r2SCAN+rVV10 with HSE06 band edges gives the Cmcm ZrSi (001)/F-43m GaN (110) contact (remark: this method failed a lab check: a barrier's change between two metals on one substrate) a φBn of 0.96 eV and a φBp of 2.05 eV.
r2SCAN+rVV10 with HSE06 band edges gives the P-3m1 HfTe2 (0001)/Fm-3m NaH (100) contact (remark: this method failed a lab check: a barrier's change between two metals on one substrate) a φBn of 4.32 eV and a φBp of 0.58 eV.
r2SCAN+rVV10 with HSE06 band edges predicts that monolayer WSe2 on Sn(101) (remark: this method failed a lab check: a barrier's change between two contacts, against spectra) has a φBn of 0.94 eV and a φBp of 0.809 eV.
r2SCAN with HSE06 band edges predicts that the GaSb (110)–LaGa2 interface (remark: this method failed its lab check) has a φBn of 0.32 eV and a φBp of 0.21 eV.